[LDA] ZnIn₃AsTe₄ [No. 1], Ga incorporated on the Zn sublattice (GaZn), 1 in 4 (remark: doubtful: it includes the strain energy of another functional's geometry): substitution energy = 0.69 eV
[AM05] Pb₄F₇I [No. 63], neutral I antisite on the Pb site (IPb) (8-fold site), 24-atom cell (remark: doubtful: the cell's symmetry or starting geometry may have kept it from a lower structure): calculated max. energy gap near E_F = 2.014 eV, calculated electronic gap between occupied and empty levels = 0.341 eV
[r2SCAN] Ru₂CoNi₂Al₃ (112̄0) surface [No. 160], 8.2 Å film: net magnetization = 0.44 μB/atom
[HSEsol] thortveitite-type Sc2Ge2O7 [C2/m], (110) surface, 5.1 Å film: valence band maximum below the vacuum level = 8.32 eV
[vdW-DF-C09] Ga₇P₃As₄ [No. 44], Sn incorporated on the Ga sublattice (SnGa) (site 4 of 7), 1 in 14 (remark: doubtful: it includes the strain energy of another functional's geometry): substitution energy = 1.56 eV
[r2SCAN] Hf2Ni2GaBi [I-42d]: heat of formation = -0.54 eV/atom
[r2SCAN] Ti₅Pd (100) surface [No. 65], 6.6 Å film: mean nearest-neighbor separation = 2.682 Å, distance between the top and bottom atomic planes of the slab = 4.411 Å, minimum interatomic distance = 2.553 Å
[rVV10] Zr3S2Se4 [C2/m], sheet, 1 layer: valence band maximum below the vacuum level = 5.88 eV